DFT (r2SCAN) run on Sr3ZnPtO6 in R-3c finished: net moment = 0.00 μB per atom
DFT (r2SCAN) run on Pb2CrTaO6 in Fm-3m finished: magnetisation = 0.00 T
hybrid DFT (HSE06) run on AcTiTaO6 in P-31c finished: net moment = 0.00 μB per atom
DFT (r2SCAN) run on CaZn2Al2 in I4/mmm finished: density = 3.93 g/cm³, energy above competing phases = -35 meV/atom, states at Fermi level = 0.34 per eV per atom
HSE06+D3 run on P2Se2S in Cmc21 finished: net moment = 0.00 μB per atom
DFT (r2SCAN) run on GdNi4Sn in F-43m finished: net moment = 0.00 μB per atom
DFT (r2SCAN) run on AlB2-type CrB2, no spin finished: energy of formation = -0.22 eV per atom [observed: CrB2 (P6/mmm): formation enthalpy = -130 kJ/mol (298 K)]
r2SCAN+rVV10 run on Th3HfSb5 in P63/mcm finished: volume = 27.0 Å³ per atom
DFT (r2SCAN) run on Gd2LuAu2 in P4/mbm finished: volume = 25.3 Å³ per atom
DFT (r2SCAN) run on BeFeF4 in I41/amd finished: volume = 10.3 Å³ per atom
DFT (r2SCAN) run on La2RhAs2 in P63/mmc finished: energy of formation = -1.46 eV per atom
AFQMC on cohesion (with the RPA's size correction) run on AlSbSiO6 in P312 finished: cohesive energy by AFQMC = 5.55 eV per atom, share of the cohesive energy that comes from correlation = 39 %